DFT results

bare (10-10)-oriented AlN surface, ordered monolayer of the thiol C11H25NS (R-SH → RS* + H*, R = 11-aminoundecyl, H* on a surface anion), areal density 2.59 nm⁻², 2-molecule supercell; optB88-vdW on rev-vdW-DF2 geometries (remark: not checked against measurements); grafting energy per molecule from the vapour onto the ungrafted surface (favourable when negative) -4.33 eV
bare (111)-oriented platinum surface, ordered monolayer of the phosphonic acid C8H19O3P (R-PO(OH)2 → RPO3H* + ½ H2, R = octyl), areal density 5 nm⁻², 1-molecule supercell; rev-vdW-DF2 (remark: not checked against measurements; includes a rearrangement of the surface); grafting energy per molecule from the vapour onto the ungrafted surface (favourable when negative) -1.39 eV; monolayer formation energy per unit area from the uncoated surface and the gas (negative if favourable) -6.9 eV/nm²
bare (100)-oriented TiC surface, ordered monolayer of the thiol C4H10S (R-SH → RS* + ½ H2, R = butyl), areal density 3.57 nm⁻², 1-molecule supercell; BEEF-vdW on rev-vdW-DF2 geometries (remark: not checked against measurements); grafting energy per molecule from the vapour onto the ungrafted surface (favourable when negative) -0.68 eV; substrate work function before coating 4.66 eV
bare RuO2(110), ordered monolayer of the phosphonic acid C12H27O3P (R-PO(OH)2 → RPO3H* + H*, R = dodecyl, H* on a surface anion), 5.1 molecules per nm², 2 per cell; r2SCAN+rVV10 on rev-vdW-DF2 geometries (remark: not checked against measurements; r2SCAN+rVV10's magnetism here may be an artefact; not every molecule is bonded to the surface; protons moved, so the layer isn't quite the equation's product; without spin, though the layer may be magnetic); grafting energy per molecule from the vapour onto the ungrafted surface (favourable when negative) -3.53 eV
bare (111)-oriented nickel surface, ordered monolayer of the thiol C11H24S (R-SH → RS* + ½ H2, R = undecyl), areal density 3.85 nm⁻², 1-molecule supercell; optB88-vdW on rev-vdW-DF2 geometries (remark: not checked against measurements); grafting energy per molecule from the vapour onto the ungrafted surface (favourable when negative) -2.79 eV
bare ZrN(100), ordered monolayer of the amine C12H27N (R-NH2 → RNH2*, R = dodecyl), 3.82 molecules per nm², 2 per cell; rev-vdW-DF2 (remark: not checked against measurements); grafting energy per molecule from the vapour onto the ungrafted surface (favourable when negative) -1.90 eV; monolayer formation energy per unit area from the uncoated surface and the gas (negative if favourable) -7.2 eV/nm²; substrate work function before coating 2.73 eV
bare rutile SnO2(110), ordered monolayer of the sulfonic acid C6H6O3S (R-SO3H → RSO3* + H*, R = phenyl, H* on a surface anion), 2.33 molecules per nm², 1 per cell; r2SCAN+rVV10 on rev-vdW-DF2 geometries (remark: not checked against measurements; sensitive to the slab's thickness); grafting energy per molecule from the vapour onto the ungrafted surface (favourable when negative) -3.66 eV
bare CoSi2(111), ending in a Si-Co-Si trilayer, ordered monolayer of the amine C12H27N (R-NH2 → RNH2*, R = dodecyl), areal density 4.1 nm⁻², 2-molecule supercell; r2SCAN+rVV10 on rev-vdW-DF2 geometries (remark: not checked against measurements; not every molecule is bonded to the surface); grafting energy per molecule from the vapour onto the ungrafted surface (favourable when negative) -1.78 eV